First-principles data

| compound | system | theory | remark | ¹¹⁵In isotropic hyperfine constant [MHz] | anisotropic ¹¹⁵In hyperfine interaction constant b (A∥ = a + 2b) [MHz] |
|---|---|---|---|---|---|
| bixbyite In2O3 | nearest-neighbor Ti_In–C_O pair, charge +2, spin 1/2, on the In site with 6 O at a mean 2.19 Å, about C1 symmetry, nucleus: In with 5 O at 2.09 to 2.18 Å, 3.5 Å from the atom with the most spin | DD-PBE0 on HSE06 geometries | the isotropic part lacks core polarization | 15.6 | 2.86 |